Calculated properties

| Compound | Functional | Remark | Result |
|---|---|---|---|
| reaction HfCp2(NH)Cl* → HfCp2NCl* + H* on Hf/N-terminated HfN(100) | rev-vdW-DF2 | the barrier may be too low, as DFT didn't follow the whole path; the barrier may be far too high, as the path may not begin at the reactant's lowest pose | dTS(N-H), breaking bond 1.42 Å; ν_imag of the transition state (magnitude, slab frozen) 675 cm-1; net adsorbate charge at the transition state from Bader analysis -0.91 e; change in forward activation energy on including zero-point energy -0.05 eV |
| conversion of adsorbed NH₃ and adsorbed oxygen into adsorbed NH₂ and adsorbed OH on Ir(100) | rev-vdW-DF2 | - | dTS(N-H), breaking bond 2.44 Å; H···O distance in the TS geometry (bond making) 0.98 Å; ν_imag of the transition state (magnitude, slab frozen) 156 cm-1; net adsorbate charge at the transition state from Bader analysis -0.62 e; change in forward activation energy on including zero-point energy -0.07 eV |